Calculated properties

r2SCAN run on Ge1 Y1 Zr1 (space group I4/mmm) finished: E_f = -0.8 eV/atom
PET-OMat-S (machine-learned potential) run on Ag5 Ga1 Mn2 (space group P2/m) finished: E_f = 0.1 eV/atom
N12 run on Al2 As3 In3 Sb2 (space group Imm2) finished: E_f = -0.1 eV/atom
HSE06 run on N1 Ni1 O1 Sc1 (space group Pmmm) (remark: doubtful: it includes the strain energy of another functional's geometry) finished: E_f = -1.9 eV/atom